First-principles data

[r2SCAN meta-GGA] Cu₃O₄Sr in Pm-3n, cubic: CBM effective mass = 1.80 m₀
[r2SCAN meta-GGA] ordered Zr₀.₇₅Ti₀.₂₅O₂ in I-42m, tetragonal: CBM effective mass = 3.20 m₀
[r2SCAN meta-GGA] tetragonal double perovskite strontium zinc tungstate: CBM effective mass = 2.10 m₀
[r²SCAN+rVV10] CdClSe in P2/m, monoclinic: CBM effective mass = 0.46 m₀
[r2SCAN meta-GGA] K3Np(PO4)2 in P21/m: CBM effective mass = 25.00 m₀
[r²SCAN+rVV10] Rb3AgI2 in I4/mmm: CBM effective mass = 0.55 m₀
[r2SCAN meta-GGA] InNbO₈P₂ in C2/m, monoclinic: CBM effective mass = 1.60 m₀
[r²SCAN+U+rVV10] serpentine Ge₂H₄Ni₃O₉ in P31m, trigonal: CBM effective mass = 0.47 m₀
[r2SCAN meta-GGA] BrF₂Na in P6₃/mmc, hexagonal: CBM effective mass = 0.87 m₀
[r2SCAN meta-GGA] AgPtIO6 in P-31c: CBM effective mass = 0.65 m₀
[r²SCAN+U] NiAsO₄·H₂O in C2/c, monoclinic: CBM effective mass = 3.60 m₀
[r²SCAN+rVV10] C₁₇H₁₄AgClN₂O₅ in P2₁/m, monoclinic: CBM effective mass = 1.00 m₀
[r2SCAN meta-GGA] BiCd2PaO6 in R3: CBM effective mass = 9.30 m₀
[r2SCAN meta-GGA] Ba₂MnN₃ in Cmce, orthorhombic: CBM effective mass = 1.80 m₀
[r²SCAN+rVV10] C12H16NiO2S8 in P-1: CBM effective mass = 4.70 m₀
[r²SCAN+rVV10] Cl₆HfNaRb in P-31c, trigonal: CBM effective mass = 14.00 m₀
[r2SCAN meta-GGA] rubidium ditungstate in Pbam, orthorhombic: CBM effective mass = 1.40 m₀
[r2SCAN meta-GGA] CaAgZnF6 in P42nm: CBM effective mass = 16.00 m₀
[r²SCAN+rVV10] AuK₂OTl in P2₁/m, monoclinic: CBM effective mass = 0.43 m₀
[r²SCAN+rVV10] Bi₅LaO₉ in Cm, monoclinic: CBM effective mass = 1.20 m₀
[r2SCAN meta-GGA] Al₅KS₈ in C2/m, monoclinic: CBM effective mass = 0.83 m₀
[r2SCAN meta-GGA] H₆MnNaSr₂ in Fm-3m, cubic: CBM effective mass = 1.90 m₀
[r²SCAN+rVV10] hafnium disulphide in R-3m, rhombohedral: CBM effective mass = 0.49 m₀
[r²SCAN+rVV10] Br₄IIn in C2/c, monoclinic: CBM effective mass = 2.40 m₀
[r²SCAN+U] MgNb₄O₁₂V in P1, triclinic: CBM effective mass = 3.10 m₀
[r2SCAN meta-GGA] H₈Rb₃Re in I-42m, tetragonal: CBM effective mass = 1.00 m₀
[r²SCAN+U] As₂MnO₇Zn in P2₁/c, monoclinic: CBM effective mass = 0.36 m₀
[r²SCAN+rVV10] C₁₀H₁₀Cl₂N₂O in P-1, triclinic: CBM effective mass = 3.90 m₀
[r2SCAN meta-GGA] FMoO₄Sm in P2₁/c, monoclinic: CBM effective mass = 3.40 m₀
[r2SCAN meta-GGA] CuFLi₂O₂ in C2/m, monoclinic: CBM effective mass = 2.00 m₀
[r²SCAN+rVV10] Br₆HgIn₂Na₂ in C2/m, monoclinic: CBM effective mass = 0.60 m₀
[r²SCAN+U] PrCu3Fe4O12 in Im-3: CBM effective mass = 15.00 m₀